Crystal & Case & Functional & Remark & Result \\
\hline
pristine Rh(111) & band of the Co-C stretch of C bonded to Co, O and three Rh (mixed with the skeletal bend at Rh bonded to C, O and 9 Rh; the lower in wavenumber of 2 such; one mode per cell) at the reacting site after the step CoCp(CO)2 → Co(C5H5)(CO)* + CO*, cell area 1.0 nm² & rev-vdW-DF2 & the product may have lower forms & ⟨d⟩ of the stretching bonds 1.832 Å \\
hydroxylated α-cristobalite SiO$_2$(101) (single silanols, 4.9 OH/nm²) & band of the Si-O stretch of OH bonded to Si (mixed with the motion of the slab's own bonds; the higher in wavenumber of 2 such; one mode per cell) at the reacting site after the step O-HfCl3* + iPrOH → O-HfCl2(OiPr)* + HCl (earlier: HfCl4 binds at O-H and loses Cl as HCl), cell area 1.6 nm² & rev-vdW-DF2 & the product may have lower forms & ⟨d⟩ of the stretching bonds 1.627 Å \\
bare Ru(0001) & band of the antisymmetric C-H stretch of CH3 bonded to In (4 modes per cell) at the reacting site after the step InMe3 → InMe2* + Me*, 1.0 nm² cell & GGA-PBEsol & the product may have lower forms & ⟨d⟩ of the stretching bonds 1.101 Å \\
α-Al$_2$O$_3$(0001) (hydroxylated, bridging OH: 15.3 nm⁻²) & band of the Al-O stretch of OH bonded to two Al (mixed with the bend of OH bonded to two Al; 2 modes per cell) at the reacting site before the step O-H* + O-Hf(OH)3* → (O)2Hf(OH)2* + H2O (earlier: HfCl4 binds at O-H and loses Cl as HCl, then H2O replaces the grafted group's Cl with OH, releasing HCl (three times)), cell area 1.4 nm² & GGA-PBEsol & - & ⟨d⟩ of the stretching bonds 1.815 Å \\
pristine Mo(110) & band of the symmetric C-H stretch of CH2 bonded to C and Ru (mixed with the antisymmetric C-H stretch of CH3 bonded to C; 2 modes per cell) at the reacting site after the step Ru(dmbd)(CO)3 → Ru(dmbd)(CO)2* + CO* (dmbd = 2,3-dimethylbutadiene), cell area 1.1 nm² & rev-vdW-DF2 & the product may have lower forms & ⟨d⟩ of the stretching bonds 1.094 Å \\
AlN(10-10), with one NH2 on each top Al and one H on each top N & band of the antisymmetric N-H stretch of NH2 bonded to Hf (2 modes per cell) at the reacting site before the step N-H* + N-Hf(NH2)3* → (N)2Hf(NH2)2* + NH3 (earlier: HfCl4 binds at N-H and loses Cl as HCl, then NH3 replaces the grafted group's Cl with NH2, releasing HCl (three times)), 0.9 nm² cell & GGA-PBEsol & another conformer than in r2SCAN+rVV10 & ⟨d⟩ of the stretching bonds 1.022 Å \\
β-Si3N4(0001) with 6.0 NH2 and 6.0 NH per nm² & band of the symmetric C-H stretch of CH3 bonded to C (one mode per cell) at the reacting site after the step N-Hf(NH2)(NEtMe)2* + NH3 → N-Hf(NH2)2(NEtMe)* + HNEtMe (earlier: Hf(NEtMe)4 binds at N-H and loses NEtMe as HNEtMe, then NH3 replaces the grafted group's NEtMe with NH2, releasing HNEtMe), 1.5 nm² cell & rev-vdW-DF2 & the product may have lower forms & ⟨d⟩ of the stretching bonds 1.102 Å \\
bare Al(111) & band of the antisymmetric Ru-C stretch of C bonded to O and Ru (mixed with the skeletal bend at C bonded to three C and Ru; 2 modes per cell) at the reacting site after the step Ru(dmbd)(CO)3 → Ru(dmbd)(CO)2* + CO* (dmbd = 2,3-dimethylbutadiene), 1.1 nm² cell & r²SCAN+rVV10 & the product may have lower forms & ⟨d⟩ of the stretching bonds 1.889 Å; longitudinal Cartesian force constant between the bonded atoms 11.2 eV/Å²; assigned motion's contribution to the vibrational band 40 % \\
clean ($\bar{1}$11) surface of ZrO$_2$ in the monoclinic phase & band of the Hf-O stretch of O bonded to Hf and two Zr (mixed with the skeletal bend at Zr bonded to seven O; one mode per cell) at the reacting site before the step HfCl3* → HfCl2* + Cl* (earlier: HfCl4 dissociates at its bond to Cl), cell area 1.3 nm² & r²SCAN+rVV10 & - & ⟨d⟩ of the stretching bonds 1.970 Å; longitudinal Cartesian force constant between the bonded atoms 14.1 eV/Å²; assigned motion's contribution to the vibrational band 41 % \\
a-HfO$_2$ surface at a coverage of 6.7 OH/nm² & band of the O-H stretch of hydrogen-bonded OH bonded to two Hf (one mode per cell) at the reacting site before the step O-H* + MoO2Cl2 → O-MoO2Cl* + HCl, cell area 1.2 nm² & rev-vdW-DF2 & one small patch, and a learned potential made the glass & ⟨d⟩ of the stretching bonds 0.993 Å \\
Si(100)-(2×1), with one H on each dimer atom & band of the C-C stretch of CH bonded to two C and Hf (mixed with the bend of CH bonded to two C and Hf; C-C stretch of CH3 bonded to C; the 3rd highest in wavenumber of 3 such; one mode per cell) at the reacting site after the step Si-H* + Hf(MeCp)2Me(OMe) → Si-Hf(MeCp)2(OMe)* + CH4, 1.2 nm² cell & GGA-PBEsol & the product may have lower forms & ⟨d⟩ of the stretching bonds 1.420 Å \\
amorphous InGaZnO4 with 6.9 OH per nm² & band of the Al-O stretch of OH bonded to Al and In (2 modes per cell) at the reacting site before the step O-H* + O-AlMe2* → (O)2AlMe* + CH4 (earlier: AlMe3 monomer binds at O-H and loses Me as CH4), 1.2 nm² cell & r²SCAN+rVV10 & one small patch, and a learned potential made the glass & ⟨d⟩ of the stretching bonds 1.857 Å \\
adsorbate-free Ge(001)-(2x1) & band of the Si-H stretch of SiH2 bonded to C and Ge (2 modes per cell) at the reacting site after the step SiH3CH3(g) → SiH2CH3* + H* (at the two atoms of one dimer (bare Ge and bare Ge)), cell area 2.6 nm² & GGA-PBEsol & the product may have lower forms & ⟨d⟩ of the stretching bonds 1.502 Å \\
clean wurtzite ZnO(10$\bar{1}$0) & band of the Zn-O stretch of O bonded to Hf and three Zn (mixed with the motion of the slab's own bonds; one mode per cell) at the reacting site after the step HfCl4 → HfCl3* + Cl*, cell area 1.3 nm² & rev-vdW-DF2 & the product may have lower forms & ⟨d⟩ of the stretching bonds 2.097 Å \\
4H-SiC(0001), with one OH on each top Si atom & band of the O-H stretch of hydrogen-bonded OH bonded to Si (9 modes per cell) at the reacting site before the step O-H* + MoO2Cl2 → O-MoO2Cl* + HCl, 1.0 nm² cell & r²SCAN+rVV10 & an idealized termination & ⟨d⟩ of the stretching bonds 0.971 Å; longitudinal Cartesian force constant between the bonded atoms 45.4 eV/Å²; H-bond length d(H···O) 2.14 Å \\